Formula & Space group & Case & Method & Remark & Result \\
\hline
Ga2Cu3Pd4 & - & slab cut parallel to the (10-10) plane, ~7 Å thick, indexed on the ordered crystal's axes, outermost Cu replaced by Ag & mTASK & - & density of states within about 0.2 eV of the Fermi level 0.335 states/eV per atom \\
GaRuV & I4mm & (100) slab, 10.5 Å thin film & r²SCAN & - & density of states within about 0.2 eV of the Fermi level 0.637 states/eV per atom \\
Cu2NiSr & R-3m & (10-10) slab, 5.9 Å thin film & r²SCAN & doubtful & density of states within about 0.2 eV of the Fermi level 0.639 states/eV per atom \\
NiO2F & C2221 & - & r²SCAN & doubtful: a missing or small moment may come from starting with too little spin, or none & density of states within about 0.2 eV of the Fermi level 0.513 states/eV per atom \\
Ca2Ga3Al & Cm & (010) surface, 9.0 Å film & r2SCAN+D3(BJ) & - & density of states within about 0.2 eV of the Fermi level 0.497 states/eV per atom \\
Zr2TiGa2 & P4/mbm & - & r²SCAN & - & density of states within about 0.2 eV of the Fermi level 0.454 states/eV per atom; spin polarisation near the Fermi level 20.09 %; largest spin moment on one atom 1.236 μB \\
FeGdC2 & Amm2 & - & HSE06 & - & density of states within about 0.2 eV of the Fermi level 0.207 states/eV per atom; spin polarisation near the Fermi level -1.32 %; largest spin moment on one atom 6.990 μB \\
Ni2CoMoSi5 & I-4m2 & (100) slab, 7.5 Å thin film & PBEsol & - & density of states within about 0.2 eV of the Fermi level 0.539 states/eV per atom \\
Pd3AuSb8 & R-3 & (0001) surface, 11.3 Å film & optB88-vdW & - & density of states within about 0.2 eV of the Fermi level 0.468 states/eV per atom \\
La4Zn3Ga & R-3m & (11-20) surface, 13.1 Å film & GAM & - & density of states within about 0.2 eV of the Fermi level 1.223 states/eV per atom \\
Al3Zr2 & P4/m & (110) slab, 4.7 Å thin film & HSE12s & - & density of states within about 0.2 eV of the Fermi level 0.866 states/eV per atom \\
AuPt5V4 & P4/mmm & (110) slab, 7.6 Å thin film & r²SCAN & - & density of states within about 0.2 eV of the Fermi level 1.131 states/eV per atom \\
FeBaP & P4/nmm & (100) slab, 9.5 Å thin film & PBEsol & - & density of states within about 0.2 eV of the Fermi level 1.074 states/eV per atom \\
AlFeMnNb & F-43m & (110) slab, 8.3 Å thin film & TASK & - & density of states within about 0.2 eV of the Fermi level 0.572 states/eV per atom; spin polarisation near the Fermi level -10.41 %; largest spin moment on one atom 3.682 μB \\
SnAu2In2 & P21/m & (010) slab, 4.7 Å thin film & HSE06 & - & density of states within about 0.2 eV of the Fermi level 0.561 states/eV per atom \\
Cu2RhSc3 & - & slab cut parallel to the (10-10) plane, around 8 Å thick, {211} surface in the parent cubic setting, substitutional Ag on the outermost Cu sites & HISS+SOC & - & density of states within about 0.2 eV of the Fermi level 0.589 states/eV per atom \\